Calculated properties

FeRh₃Al₄(1 1 0) surface (space group P4/mmm) | r2SCAN meta-GGA | work function 4.84 eV
CaNiIn₄(1 0 0) surface (space group Cmcm), non-spin-polarized | r2SCAN meta-GGA | work function 4.04 eV